DFT results

## interstitial O near the interface of amorphous HfO2 on amorphous InGa3Zn2O8, 0.4 Å into the amorphous InGa3Zn2O8 from interface 2, bonded to 1 Ga + 1 Hf + 1 O at charge 0, bonded to 1 Ga + 2 Hf + 1 Zn at charge -2
TASK results
remark: one site in one model; the glass itself may hold the carrier; the same calculation in HSE06 missed its lab check
defect level (0/-2) above E_V of a-InGa3Zn2O8: 0.87 eV

## N substituting for O near the a-Al2O3/a-InGa3Zn2O8 interface, a-InGa3Zn2O8 side of interface 1, d = 6.3 Å
HSE06 results
remark: one site in one model; one charge is only metastable; the glass itself may hold the carrier; includes a wider rearrangement of the stack; an unsure charge correction; this method missed its lab check
defect level (+4/+3) above E_V of a-InGa3Zn2O8: 3.19 eV